First-principles data

Within GGA-PBEsol, tetragonal CrFe$_{2}$Al in P4/mmm (remark: doubtful) is found to have a near-E$_{F}$ spin polarization of 6.36 %.

A neutral As-on-Cu antisite in BaCuAs in P63/mmc (24-atom cell) was studied in r2SCAN+SOC, where its density of states N(E) averaged over approximately E$_{F}$ ± 0.4 eV equals 0.163 states/eV per atom.